Relaxed structures from a DFT study of interstitial As in MgZn3Se4 (P-43m)

They can include metastable forms and reference structures, such as a clean host or a free molecule. Learned potentials proposed many of the starting structures, and made any amorphous part.

A periodic cell (AsMg12Se48Zn36, charge -1), relaxed in r2SCAN:
97
Lattice="5.7376 11.4751 5.7376 5.7376 5.7376 -11.4751 -5.7376 11.4751 -5.7376" pbc="T T T"
Zn 0.016 14.349 -14.307
Zn 2.874 17.24 -14.301
Se 1.48 15.754 -12.91
Se 4.282 18.696 -12.918
Se 4.266 24.463 -12.919
Zn 2.917 8.659 -11.477
Mg 0.075 11.414 -11.46
Mg 0.013 17.235 -11.454
Zn 2.878 20.096 -11.457
Mg 5.72 5.799 -11.43
Zn 2.889 14.356 -11.44
Zn -2.652 14.232 -11.293
Se 4.323 10.04 -10.008
Se 1.484 12.933 -9.996
Se 7.224 12.966 -9.973
Se 4.291 15.75 -9.972
Se 1.496 18.695 -9.989
Se 4.311 21.508 -10.047
Se 7.211 24.439 -9.987
Se -1.399 15.781 -9.924
Zn 2.863 5.725 -8.586
Zn 5.757 8.637 -8.582
Zn -2.861 11.448 -8.564
Zn 2.882 11.449 -8.608
Zn 0.001 14.314 -8.597
Zn 2.899 17.229 -8.551
Zn 0.004 20.069 -8.591
Zn 5.773 20.142 -8.649
Zn 2.956 22.897 -8.579
Zn 5.743 14.356 -8.545
Zn 8.533 17.279 -8.549
Se 1.418 15.737 -7.274
Se 4.332 18.78 -7.255
Se 4.295 7.227 -7.199
Se 1.469 9.996 -7.204
Se 7.24 10.028 -7.2
Se -1.459 12.935 -7.183
Se 4.273 12.898 -7.198
Se 1.476 21.496 -7.217
Se 7.275 21.501 -7.245
Se 4.358 24.359 -7.172
Se 7.181 15.775 -7.139
Zn 2.882 20.088 -5.757
Zn 2.85 8.583 -5.726
Zn -2.896 8.664 -5.702
Mg -0.019 11.426 -5.73
Mg 5.74 11.448 -5.718
Zn 2.787 14.205 -5.748
Zn -2.836 14.371 -5.722
Zn 8.603 14.379 -5.695
Mg 0.043 17.236 -5.746
Mg 5.709 17.264 -5.655
As 3.512 16.239 -4.851
Se 1.393 7.152 -4.351
Se 4.267 9.976 -4.264
Se 7.313 12.83 -4.275
Se -1.425 15.763 -4.258
Se 7.283 18.772 -4.27
Se 1.269 18.937 -4.296
Se 4.275 21.49 -4.265
Se -1.49 10.019 -4.226
Se 1.422 12.852 -4.226
Se -4.246 12.978 -4.244
Se 10.027 15.752 -4.242
Se 5.318 16.1 -3.293
Zn 0.022 2.892 -2.887
Zn -2.813 5.765 -2.899
Zn 2.831 5.77 -2.894
Zn 0.013 8.585 -2.894
Zn 2.878 11.426 -2.853
Zn 0.036 14.352 -2.85
Zn -2.827 17.237 -2.859
Zn 2.614 17.363 -2.937
Zn 5.717 20.064 -2.859
Zn -0.115 20.237 -2.825
Zn 6.088 14.029 -2.587
Se 1.484 4.277 -1.464
Se -1.449 7.22 -1.455
Se 4.247 7.211 -1.466
Se 1.46 9.979 -1.464
Se 4.145 18.767 -1.475
Se 4.29 12.853 -1.421
Se 1.479 15.751 -1.439
Se 1.425 21.542 -1.417
Se 7.539 15.642 -1.245
Mg 5.709 17.131 -0.269
Mg 0.042 5.771 0.008
Zn 2.88 8.62 0.02
Mg 0.012 11.47 0.011
Zn 2.93 14.354 -0.008
Mg 0.025 17.251 -0.013
Mg 5.759 11.425 0.059
Se 1.476 12.977 1.443
Se 4.327 15.776 1.421
Se 4.167 10.097 1.504
Se 7.238 12.914 1.507
Se 4.284 12.979 4.263

A periodic cell (AsMg12Se48Zn36, charge -1), relaxed in r2SCAN:
97
Lattice="5.7376 11.4751 5.7376 5.7376 5.7376 -11.4751 -5.7376 11.4751 -5.7376" pbc="T T T"
Zn 2.813 11.522 -14.281
Zn -0.019 14.412 -14.335
Zn 2.838 17.238 -14.335
Se 4.208 13.02 -12.913
Se 1.403 15.818 -12.92
Mg -0.293 17.199 -11.564
Zn 2.874 8.722 -11.54
Zn 2.842 20.074 -11.464
Mg 5.741 22.951 -11.47
Mg -0.028 11.525 -11.442
Zn 2.811 14.42 -11.448
Mg 5.72 17.268 -11.44
Se 4.285 10.111 -10.075
Se 1.373 18.654 -10.08
Se 1.458 12.976 -9.987
Se 4.245 15.788 -9.991
Se 7.201 18.73 -9.991
Se 4.254 21.489 -10.013
Se 7.17 24.431 -9.972
Se -1.508 15.653 -9.925
Zn 3.167 6.156 -8.933
Zn 5.939 8.861 -8.742
Zn 0.028 8.601 -8.591
Zn 2.87 11.498 -8.617
Zn 0.007 14.361 -8.555
Zn 5.73 14.375 -8.608
Zn 2.81 17.268 -8.635
Zn 5.726 20.116 -8.598
Zn 2.883 23.001 -8.616
Zn -2.814 11.389 -8.472
Se 4.516 7.58 -7.308
Se 1.468 10.03 -7.209
Se 7.335 10.127 -7.22
Se -1.425 12.937 -7.154
Se 4.267 12.96 -7.218
Se 1.478 15.774 -7.196
Se 7.208 15.774 -7.224
Se 4.237 18.713 -7.228
Se 9.989 18.712 -7.185
Se 1.473 21.523 -7.221
Se 7.136 21.542 -7.187
Se 4.281 24.444 -7.208
Se 2.441 5.363 -6.88
Zn 2.883 8.622 -5.759
Mg -5.671 11.514 -5.8
Mg 5.731 11.461 -5.774
Zn -2.823 14.395 -5.756
Zn 8.636 14.394 -5.776
Mg 5.719 17.233 -5.775
Mg 0.078 5.728 -5.687
Zn -2.832 8.523 -5.692
Mg 0.005 11.454 -5.693
Zn 2.856 14.353 -5.749
Mg 0.027 17.264 -5.742
Zn 2.881 20.138 -5.745
Zn 2.791 25.582 -5.587
Se 7.248 12.926 -4.375
Se 10.059 15.806 -4.35
Se 7.185 18.798 -4.408
Se 4.252 10.046 -4.258
Se -4.22 12.999 -4.308
Se 1.462 12.956 -4.258
Se 4.263 15.749 -4.31
Se -1.425 15.787 -4.273
Se 1.514 18.712 -4.273
Se 1.46 7.301 -4.184
Se -1.492 10.009 -4.238
Se 4.292 21.491 -4.239
Zn 5.725 14.267 -3.003
Zn -0.023 2.904 -2.852
Zn 2.872 5.758 -2.87
Zn 5.748 8.633 -2.896
Zn 0.019 14.375 -2.855
Zn 2.912 17.229 -2.86
Zn -2.772 17.313 -2.881
Zn 0.062 20.134 -2.886
Zn -0.02 8.648 -2.809
Zn 2.807 11.449 -2.835
Se 1.468 4.306 -1.457
Se 4.28 7.245 -1.464
Se 4.181 12.894 -1.468
Se -1.475 12.97 -1.474
Se 1.497 15.772 -1.458
Se -1.394 18.746 -1.475
Se 1.428 10.029 -1.404
Se 4.325 18.657 -1.448
Se 1.525 21.41 -1.392
As 6.626 15.018 -0.978
Mg 0.014 5.834 -0.046
Zn 2.889 8.644 0.013
Mg 5.748 11.531 0.004
Zn 2.919 14.387 0.026
Se 1.483 7.247 1.473
Se 4.291 10.033 1.478
Se 4.215 15.824 1.57
Se 7.167 12.765 1.719
Zn 2.877 11.516 2.858

A periodic cell (AsMg6Se24Zn18, charge -1), relaxed in r2SCAN with forces of up to 0.14 eV/Å left:
49
Lattice="-5.7376 -5.7376 5.7376 -5.7376 5.7376 5.7376 -5.7376 0 -11.4751" pbc="T T T"
Se -7.235 1.388 -7.201
Zn -8.6 -2.95 -5.782
Mg -5.729 -0.042 -5.753
Zn -8.589 2.884 -5.811
Se -10.056 1.488 -4.417
Se -10.008 -4.333 -4.303
Se -7.221 -1.541 -4.333
Zn -8.73 -0.092 -3.096
Zn -11.546 -2.998 -2.913
Zn -11.47 2.85 -2.931
Zn -2.928 0.001 -2.782
Zn -5.857 -2.84 -2.726
Se -10.097 -1.644 -1.532
Se -12.907 1.448 -1.53
Se -10.02 4.265 -1.537
Se -7.242 -4.345 -1.423
Se -4.356 -1.43 -1.396
Se -6.317 2.42 -1.144
As -8.069 0.761 -1.04
Mg -11.317 0.068 -0.088
Zn -8.585 -2.868 -0.013
Mg -5.827 0.088 0.017
Zn -8.804 2.826 0.048
Se -12.912 -1.391 1.315
Se -9.97 -4.311 1.411
Se -7.147 -1.554 1.522
Se -4.256 1.455 1.544
Se -7.331 4.285 1.56
Se -10.161 1.515 1.666
Zn -11.203 -2.593 2.553
Zn -14.302 -0.039 2.828
Zn -8.447 0.134 2.77
Zn -5.736 2.929 2.847
Zn -5.766 -2.995 2.889
Zn -2.908 -0.054 2.89
Se -9.753 -1.279 4.206
Se -7.243 -4.31 4.339
Se -4.291 -1.555 4.259
Se -7.164 1.552 4.278
Zn -8.661 -2.867 5.734
Mg -11.525 -0.201 5.689
Mg -5.777 -0.046 5.669
Zn -8.694 2.84 5.734
Mg -5.765 5.675 5.744
Se -7.201 -1.505 7.194
Se -10.063 1.375 7.163
Se -7.26 4.232 7.198
Zn -8.588 -0.001 8.556
Se -9.988 -1.432 9.977

A periodic cell (AsMg12Se48Zn36, charge +1), relaxed in r2SCAN:
97
Lattice="5.7376 11.4751 5.7376 5.7376 5.7376 -11.4751 -5.7376 11.4751 -5.7376" pbc="T T T"
Se 1.483 15.765 -12.974
Se 4.246 24.389 -12.943
Zn 2.878 20.133 -12.653
Zn 2.866 14.354 -11.482
Mg 0.072 17.257 -11.475
Mg 5.628 17.346 -11.452
Mg 5.687 22.902 -11.463
Mg 0.009 11.49 -11.443
As 3.531 19.477 -10.523
Se 4.228 10.036 -10.074
Se 1.472 12.975 -10.001
Se -1.412 15.819 -9.979
Se 4.243 15.765 -10.001
Se 7.209 18.71 -9.981
Se 7.167 24.38 -10.014
Se 1.403 18.629 -9.658
Se 4.361 21.59 -9.612
Zn 5.633 8.574 -8.761
Zn 2.902 5.728 -8.583
Zn 2.862 11.48 -8.626
Zn -0.007 14.336 -8.599
Zn 5.742 14.364 -8.632
Zn 8.592 17.205 -8.599
Zn 5.728 25.82 -8.614
Zn 2.917 17.07 -8.409
Zn 5.895 20.021 -8.377
Zn 2.752 23.088 -8.418
Se 7.033 10.206 -7.544
Se 4.321 12.921 -7.252
Se 4.316 7.22 -7.202
Se 1.49 9.995 -7.229
Se -1.477 12.936 -7.215
Se 7.198 15.738 -7.198
Se 1.446 15.665 -7.118
Se 4.296 18.651 -7.098
Se 1.455 21.516 -7.089
Se 7.29 21.535 -7.126
Se 4.286 24.482 -7.133
Zn 2.875 8.603 -5.751
Mg 0.001 11.454 -5.776
Zn 2.957 14.297 -5.771
Zn -2.878 14.351 -5.784
Mg 0.002 17.254 -5.77
Zn 2.894 2.944 -5.672
Mg 0.013 5.753 -5.731
Mg 5.75 11.477 -5.717
Zn 8.597 14.34 -5.74
Mg 5.774 17.175 -5.659
Zn 8.623 20.048 -5.734
Zn 2.891 20.077 -5.667
Se -1.46 9.885 -4.408
Se -4.306 12.93 -4.357
Se 1.555 12.901 -4.369
Se 1.477 7.234 -4.267
Se 4.268 10.021 -4.269
Se 10.002 15.733 -4.274
Se -1.471 15.777 -4.336
Se 1.459 18.665 -4.257
Se 7.199 12.95 -4.248
Se 4.271 15.71 -4.248
Se 7.247 18.672 -4.245
Se 4.287 21.492 -4.246
Zn -2.936 11.306 -3.123
Zn 0.147 14.399 -3.091
Zn 0 2.896 -2.859
Zn -2.839 5.769 -2.87
Zn 2.87 5.781 -2.863
Zn 0.02 8.648 -2.867
Zn 2.858 17.181 -2.873
Zn -0.015 20.061 -2.872
Zn 5.753 20.066 -2.875
Zn 2.854 22.941 -2.863
Zn 2.874 11.499 -2.849
Zn 5.74 14.353 -2.824
Zn 5.641 8.754 -2.721
Se -1.3 12.747 -1.987
Se 1.472 4.299 -1.485
Se -1.463 7.254 -1.486
Se 1.411 10.11 -1.458
Se 1.43 15.719 -1.469
Se 4.28 18.633 -1.512
Se 1.457 21.45 -1.49
Se 4.226 7.256 -1.436
Se 4.27 12.955 -1.438
Se 7.229 15.756 -1.444
Zn 2.833 19.979 -0.075
Mg -0.009 5.762 -0.034
Zn 2.835 8.727 -0.038
Zn 2.877 14.367 0.021
Mg 5.721 11.528 0.086
Se 1.441 7.304 1.369
Se 4.257 10.012 1.491
Se 7.231 12.988 1.501
Se 4.274 15.77 1.47
Zn 2.892 5.886 2.684
Se 4.262 12.948 4.246
Mg 5.702 11.438 5.681

A periodic cell (AsMg6Se24Zn18, charge +1), relaxed in r2SCAN with forces of up to 0.17 eV/Å left:
49
Lattice="-5.7376 -5.7376 5.7376 -5.7376 5.7376 5.7376 -5.7376 0 -11.4751" pbc="T T T"
Se -7.238 -1.375 -9.922
Zn -8.638 0.015 -8.51
Se -7.221 1.477 -7.184
Zn -8.631 -2.887 -5.795
Mg -5.744 -0.02 -5.781
Zn -8.64 2.876 -5.772
Mg -11.389 -0.073 -5.538
Se -10.034 -4.275 -4.359
Se -7.168 -1.539 -4.339
Se -9.935 1.487 -4.225
Zn -11.513 -2.949 -2.926
Zn -8.515 -0.025 -2.946
Zn -2.893 -0.019 -2.91
Zn -11.489 2.868 -2.916
Se -9.983 -1.518 -1.631
Se -12.989 1.477 -1.557
Se -7.143 1.505 -1.625
Se -10.024 4.355 -1.613
Se -4.252 -1.519 -1.532
Zn -8.705 -3.036 -0.256
Zn -8.579 2.971 -0.277
Mg -11.539 -0.11 -0.241
Mg -5.726 0.015 -0.137
Mg -0.053 -0.019 -0.034
Se -7.156 -1.71 1.138
Se -10.087 1.521 1.084
Se -9.989 -4.291 1.392
Se -12.93 -1.453 1.365
Se -4.345 1.369 1.54
Se -7.292 4.179 1.477
As -7.927 0.544 1.743
Zn -11.45 -2.848 2.7
Zn -14.342 0.012 2.716
Zn -11.448 2.825 2.824
Zn -5.805 -2.884 2.936
Zn -5.799 2.814 2.908
Zn -8.564 0.007 3.912
Se -12.894 1.366 4.153
Se -4.31 4.265 4.245
Se -7.289 -4.283 4.268
Se -4.341 -1.468 4.286
Se -10.133 -1.618 4.455
Se -7.053 1.67 4.762
Mg -11.584 -0.038 5.823
Zn -8.655 -3.008 5.858
Zn -8.722 3.018 5.937
Se -7.275 -1.523 7.227
Se -10.108 1.478 7.233
Zn -8.67 -0.01 8.586

A periodic cell (AsMg6Se24Zn18, charge +1), relaxed in r2SCAN with forces of up to 0.11 eV/Å left:
49
Lattice="-5.7376 -5.7376 5.7376 -5.7376 5.7376 5.7376 -5.7376 0 -11.4751" pbc="T T T"
Zn -8.582 -0.025 -8.598
Se -9.97 -1.521 -7.215
Se -7.167 1.458 -7.218
Zn -8.583 -3.01 -5.869
Zn -8.542 3.014 -5.93
Mg -5.655 -0.037 -5.832
Mg -11.461 5.709 -5.685
Se -10.178 1.654 -4.741
Se -7.077 -1.643 -4.475
Se -9.945 -4.289 -4.268
Se -12.907 -1.497 -4.276
Se -12.936 4.24 -4.238
Se -4.338 1.334 -4.147
Zn -8.665 -0.046 -3.936
Zn -11.451 -2.928 -2.914
Zn -11.453 2.786 -2.891
Zn -5.801 2.799 -2.844
Zn -5.775 -2.873 -2.718
Zn -2.883 -0.036 -2.726
As -9.366 0.461 -1.778
Se -12.915 1.342 -1.543
Se -9.964 4.166 -1.484
Se -7.243 -4.312 -1.402
Se -4.315 -1.474 -1.37
Se -10.133 -1.775 -1.088
Se -7.196 1.478 -1.145
Mg -11.534 0.01 0.145
Mg -5.727 -0.113 0.206
Zn -8.652 2.949 0.229
Zn -8.517 -3.08 0.267
Se -13 -1.527 1.528
Se -4.271 1.455 1.547
Se -7.245 -1.541 1.625
Se -10.079 1.48 1.603
Se -7.211 4.319 1.586
Zn -5.718 -2.956 2.937
Zn -8.726 -0.06 2.936
Zn -14.36 -0.038 2.909
Zn -5.76 2.843 2.916
Se -7.312 1.462 4.226
Se -7.206 -4.299 4.35
Se -10.077 -1.575 4.329
Mg -5.86 -0.08 5.561
Zn -8.614 -2.923 5.794
Mg -11.489 -0.044 5.771
Zn -8.605 2.86 5.769
Se -10.024 1.461 7.184
Zn -8.622 -0.019 8.51
Se -10.028 -1.39 9.927

A periodic cell (AsMg12Se48Zn36, charge +3), relaxed in r2SCAN:
97
Lattice="5.7376 11.4751 5.7376 5.7376 5.7376 -11.4751 -5.7376 11.4751 -5.7376" pbc="T T T"
Zn 0.152 14.2 -14.201
Se 1.495 15.749 -12.929
Zn 2.836 8.804 -11.452
Mg 0.005 11.492 -11.471
Zn 2.901 14.339 -11.454
Zn -2.833 14.359 -11.472
Mg 0.01 17.206 -11.464
Zn 2.856 20.065 -11.48
Mg 5.729 22.921 -11.477
Se 4.296 10.04 -10.002
Se 1.486 12.946 -10.017
Se -1.456 15.744 -10.01
Se 4.266 15.779 -10.007
Se 1.458 18.69 -10.018
Se 7.171 18.716 -10.036
Se 4.249 21.479 -10.026
Zn -2.771 11.565 -8.677
Zn 5.628 14.258 -8.704
Zn 5.713 8.603 -8.621
Zn 2.872 11.508 -8.595
Zn 0.052 14.38 -8.626
Zn 2.837 17.23 -8.616
Zn 5.7 20.092 -8.622
Zn 2.864 22.917 -8.614
Zn -0.095 8.704 -8.518
Zn 2.819 5.751 -8.409
Se 7.215 9.971 -7.256
Se 4.287 7.215 -7.198
Se 1.499 9.987 -7.228
Se -1.398 12.95 -7.235
Se 4.267 12.95 -7.183
Se 1.476 15.767 -7.198
Se 7.184 15.758 -7.187
Se 4.221 18.723 -7.234
Se 1.451 21.487 -7.221
Se 7.182 21.505 -7.243
Se 4.254 24.404 -7.21
Mg 5.728 11.417 -5.77
Mg 0.043 11.466 -5.753
Zn -2.751 14.406 -5.843
Zn 2.82 20.099 -5.754
Mg -0.015 5.741 -5.723
Zn -2.793 8.557 -5.664
Zn 2.873 8.608 -5.706
As -5.545 11.461 -5.738
Zn 8.556 14.136 -5.746
Zn 2.833 14.345 -5.732
Mg 0.007 17.234 -5.732
Mg 5.531 17.217 -5.743
Mg 8.662 17.199 -5.729
Se 1.477 7.191 -4.279
Se -1.413 9.99 -4.278
Se 4.263 10.005 -4.268
Se -4.155 12.944 -4.309
Se 1.464 12.939 -4.272
Se 7.152 12.891 -4.252
Se -1.457 15.745 -4.275
Se 7.186 18.67 -4.289
Se 4.261 21.479 -4.299
Se 9.922 15.632 -4.159
Se 4.22 15.728 -4.237
Se 1.456 18.724 -4.24
Zn 0.171 3.017 -3.014
Zn -2.832 5.75 -2.854
Zn 2.914 5.77 -2.884
Zn 0.042 8.59 -2.863
Zn 5.73 8.606 -2.884
Zn 2.862 11.473 -2.882
Zn 0.007 14.334 -2.881
Zn 5.702 14.331 -2.871
Zn 2.821 17.212 -2.865
Zn -0.039 20.092 -2.873
Zn -2.769 11.391 -2.829
Se 1.504 4.302 -1.47
Se -1.455 7.218 -1.471
Se 4.282 7.216 -1.467
Se 1.476 10.014 -1.476
Se 4.252 12.939 -1.477
Se -1.477 12.952 -1.486
Se 1.453 15.739 -1.473
Se -1.459 18.662 -1.483
Se 4.256 18.667 -1.476
Se 1.587 21.496 -1.491
Se 7.163 15.708 -1.441
Mg 0.026 5.771 -0.011
Zn 2.865 8.61 -0.039
Mg -0.006 11.475 -0.034
Mg 5.73 11.483 -0.038
Zn 2.865 14.344 -0.038
Se 4.279 10.006 1.445
Se 7.223 12.932 1.433
Se 1.483 18.653 1.45
Se 1.488 7.231 1.474
Se 4.25 15.734 1.465
Zn 2.815 11.454 2.678
Zn 2.865 5.723 2.84
Se 4.251 13.017 4.201

A periodic cell (AsMg6Se24Zn18, charge +3), relaxed in r2SCAN:
49
Lattice="-5.7376 -5.7376 5.7376 -5.7376 5.7376 5.7376 -5.7376 0 -11.4751" pbc="T T T"
Se -9.999 -1.547 -7.151
Se -7.299 1.389 -7.129
Zn -8.418 -2.784 -5.77
Mg -11.388 0.045 -5.787
Mg -5.563 -0.035 -5.697
Mg -11.476 -5.655 -5.646
Zn -8.654 2.911 -5.516
Se -9.763 -4.3 -4.264
Se -7.083 -1.445 -4.275
Se -12.87 4.24 -4.275
Se -10.005 1.425 -4.206
Zn -14.317 -2.861 -2.859
As -11.195 -2.855 -2.856
Zn -2.828 -0.031 -2.879
Zn -8.414 0.07 -2.937
Zn -11.428 2.881 -2.835
Se -4.201 -1.465 -1.477
Se -7.134 1.506 -1.47
Se -9.937 4.27 -1.496
Se -15.74 -1.461 -1.448
Se -9.753 -1.458 -1.44
Se -12.86 1.461 -1.449
Mg -5.743 -0.061 -0.08
Mg -11.384 -0.014 -0.007
Zn -8.572 2.865 -0.011
Zn -8.409 -2.959 0.092
Se -9.944 1.466 1.437
Se -7.182 4.285 1.431
Se -9.917 -4.258 1.471
Se -12.852 -1.472 1.454
Se -7.139 -1.435 1.498
Se -4.242 1.46 1.482
Zn -11.405 -2.895 2.84
Zn -2.91 -0.236 2.833
Zn -8.584 0.01 2.84
Zn -5.733 -2.872 2.862
Zn -11.365 2.859 2.857
Zn -5.913 2.859 2.866
Zn -14.141 -0.078 2.984
Se -10.005 -1.439 4.203
Se -7.146 -4.302 4.253
Se -7.206 1.438 4.298
Se -12.819 1.479 4.272
Zn -8.652 -2.912 5.5
Mg -11.402 -0.009 5.748
Zn -8.571 2.89 5.722
Se -7.344 -1.383 7.12
Se -9.999 1.533 7.186
Zn -8.648 0.22 8.645

A periodic cell (AsMg12Se48Zn36, charge +3), relaxed in r2SCAN:
97
Lattice="5.7376 11.4751 5.7376 5.7376 5.7376 -11.4751 -5.7376 11.4751 -5.7376" pbc="T T T"
Zn -0.001 14.323 -14.321
Se 4.229 12.941 -12.912
Se 1.464 15.754 -12.94
Zn 2.88 14.38 -11.453
Mg 5.74 5.762 -11.433
Mg 0.057 17.15 -11.382
Zn 3.01 19.983 -11.372
Se 4.097 10.11 -10.086
Se 1.397 13.019 -10.033
Se 7.226 12.954 -9.983
Se 4.288 15.747 -9.994
Se -1.516 15.757 -9.992
Se 1.477 18.689 -9.988
Se 7.226 18.685 -9.974
Se 4.281 21.505 -9.987
Se 7.195 24.43 -9.99
Zn 2.863 8.607 -8.593
As 5.968 8.601 -8.592
Zn 2.784 11.737 -8.567
Zn -0.02 14.412 -8.587
Zn 5.766 14.377 -8.597
Zn 2.887 17.202 -8.597
Zn 0.018 20.083 -8.563
Zn 5.723 20.062 -8.62
Zn 2.852 22.952 -8.598
Se 1.441 10.017 -7.19
Se 7.401 10.017 -7.203
Se -1.455 12.948 -7.225
Se 4.307 12.969 -7.178
Se 1.491 15.745 -7.199
Se 7.231 15.756 -7.193
Se 4.256 18.699 -7.203
Se 1.468 21.491 -7.197
Se 7.136 21.531 -7.249
Se 4.245 24.432 -7.208
Se 4.091 7.11 -7.092
Zn 8.515 20.052 -5.979
Zn -2.73 14.463 -5.814
Mg 5.657 17.147 -5.802
Mg 5.749 11.453 -5.746
Mg -0.062 11.551 -5.652
Zn 8.596 14.326 -5.741
Zn 2.878 14.366 -5.708
Mg 0.064 17.248 -5.739
Zn 2.84 20.084 -5.739
Mg 5.697 22.975 -5.737
Zn 2.855 25.793 -5.72
Zn 2.771 8.643 -5.471
Se -1.45 9.971 -4.258
Se -4.062 12.94 -4.262
Se 1.507 12.934 -4.26
Se 7.204 12.923 -4.289
Se 10.025 15.726 -4.275
Se -1.378 15.756 -4.267
Se 7.175 18.68 -4.261
Se 4.216 21.527 -4.281
Se 1.396 7.167 -4.192
Se 4.3 10.02 -4.239
Se 4.27 15.744 -4.238
Se 1.483 18.709 -4.238
Zn -2.702 17.32 -2.958
Zn 0.069 14.34 -2.852
Zn 5.696 14.274 -2.883
Zn 8.508 16.959 -2.889
Zn 2.848 17.206 -2.863
Zn 5.505 20.084 -2.87
Zn 2.82 22.975 -2.855
Zn 2.877 5.749 -2.821
Zn -0.017 8.606 -2.79
Zn 2.876 11.476 -2.824
Zn 0.026 20.114 -2.847
Zn -2.719 11.385 -2.742
Se 1.46 4.26 -1.452
Se 4.287 7.203 -1.453
Se 1.493 9.985 -1.452
Se -1.381 12.929 -1.435
Se 4.262 12.928 -1.443
Se 1.49 15.739 -1.449
Se 7.122 15.671 -1.431
Se -1.425 18.706 -1.438
Se 4.226 18.664 -1.423
Se 1.467 21.521 -1.424
Mg 0.066 5.816 -0.043
Zn 2.907 8.611 0.012
Mg 0.069 11.449 0.044
Mg 5.736 11.467 0.015
Zn 2.872 14.33 0.014
Mg 0.026 17.204 0.009
Mg 5.704 17.196 0.022
Zn 2.828 20.087 0.023
Se 4.285 10 1.488
Se 7.186 12.951 1.48
Se 4.252 15.739 1.491
Zn 2.864 17.225 2.849
Zn 2.884 11.46 2.856
Zn 5.733 14.353 2.854
Se 4.296 12.929 4.271

A periodic cell (AsMg6Se24Zn18, charge +3), relaxed in r2SCAN with forces of up to 0.16 eV/Å left:
49
Lattice="-5.7376 -5.7376 5.7376 -5.7376 5.7376 5.7376 -5.7376 0 -11.4751" pbc="T T T"
Mg -5.801 -0.03 -11.376
Se -7.262 -1.466 -9.947
Zn -8.571 -0.017 -8.504
Se -7.256 1.521 -7.126
Zn -8.734 2.914 -5.753
Zn -8.663 -2.834 -5.701
Mg -5.862 -0.029 -5.69
Mg -11.463 0.081 -5.717
Se -10.112 -4.202 -4.262
Se -7.284 -1.46 -4.211
Se -10.043 1.535 -4.222
Se -12.85 -1.294 -4.083
Zn -2.785 -0.397 -2.983
Zn -6.226 2.946 -3.019
Zn -5.828 -2.863 -2.876
Zn -8.72 -0.017 -2.89
Zn -11.492 -2.868 -2.758
Zn -14.377 0.114 -2.761
Zn -11.51 2.9 -2.818
As -4.025 1.747 -1.689
Se -7.245 -4.273 -1.452
Se -4.298 -1.485 -1.453
Se -7.29 1.464 -1.461
Se -10.037 -1.446 -1.404
Se -12.982 1.556 -1.411
Se -10.064 4.335 -1.416
Zn -8.533 -2.753 -0.059
Mg -5.773 0.017 0.025
Mg -11.507 0.07 -0.011
Zn -8.739 2.861 -0.017
Se -13.121 -1.3 1.386
Se -7.135 4.121 1.36
Se -7.216 -1.422 1.477
Se -10.064 1.489 1.512
Se -4.265 1.472 1.526
Se -9.981 -4.202 1.556
Zn -5.679 -2.743 2.797
Zn -8.54 0.12 2.798
Zn -14.484 0.09 2.893
Zn -5.742 2.866 2.952
Se -7.307 -4.207 4.224
Se -9.949 -1.529 4.248
Se -4.32 -1.438 4.301
Se -7.249 1.498 4.309
Mg -11.529 0.026 5.759
Zn -8.617 2.879 5.816
Zn -8.543 -2.662 6.203
Se -10.055 1.469 7.215
Se -10.088 -1.39 10.005

A periodic cell (AsMg6Se24Zn18, atomic moments summing to 0.5 μB), relaxed in r2SCAN with forces of up to 0.22 eV/Å left:
49
Lattice="-5.7376 -5.7376 5.7376 -5.7376 5.7376 5.7376 -5.7376 0 -11.4751" pbc="T T T"
Se -7.368 1.529 -7.135
Zn -8.426 -2.61 -5.918
Mg -5.686 0.076 -5.88
Zn -8.701 2.945 -5.72
Se -7.111 -1.351 -4.324
Se -10.002 1.46 -4.315
Se -10.776 -4.643 -3.503
Zn -11.408 2.924 -2.995
Zn -8.578 0.034 -2.924
Zn -2.824 -0.041 -2.914
Zn -5.649 2.772 -2.897
Zn -11.702 -2.596 -2.695
Se -12.833 1.5 -1.673
Se -7.215 -4.248 -1.553
Se -4.249 -1.492 -1.53
Se -9.98 -1.396 -1.481
Se -7.169 1.437 -1.497
Se -9.961 4.164 -1.446
Zn -8.601 -2.86 -0.051
Mg -5.719 -0.053 -0.051
Mg -11.518 0.04 -0.043
Zn -8.589 2.779 0.001
As -14.856 1.03 0.607
Se -9.931 -4.305 1.404
Se -7.204 -1.48 1.429
Se -4.262 1.442 1.383
Se -7.199 4.233 1.405
Se -12.841 -1.579 1.456
Se -10.021 1.436 1.453
Zn -5.742 -2.876 2.836
Zn -8.613 -0.036 2.83
Zn -2.857 0.032 2.803
Zn -5.742 2.811 2.774
Zn -11.465 2.892 2.79
Zn -14.236 -0.163 2.912
Se -7.19 -4.278 4.241
Se -9.998 -1.495 4.231
Se -4.286 -1.413 4.178
Se -7.213 1.446 4.203
Se -4.323 4.228 4.155
Zn -8.602 -2.891 5.695
Mg -11.507 -0.02 5.657
Mg -5.736 0.019 5.69
Zn -8.647 2.796 5.676
Mg -5.791 5.645 5.689
Se -7.262 -1.41 7.137
Se -10.074 1.452 7.147
Se -7.284 4.2 7.135
Zn -8.652 0.041 8.555
